HSE06+D3 gives tetragonal barium tungsten oxide a lattice constant a of 5.599 Å and a unit-cell edge length c of 12.533 Å. Measurements on it find a = 5.65, c = 12.725 Å (tetragonal).